Formula	System	Functional	Remark	Energy to remove a neutral Al atom to infinity without relaxation [eV]
pristine Al(111) after an uptake of 1.2 O atoms nm⁻²	recoil ejection of Al from the surface, 0 K, 0.83 nm² cell, Al kicked outward along the normal, 9 Al-Al and 1 Al-O bonds to the surface, 0.76 Å below the topmost atom	RPBE on r2SCAN geometries	the same calculation in r2SCAN missed its lab check on differences between elements' cohesive energies	4.17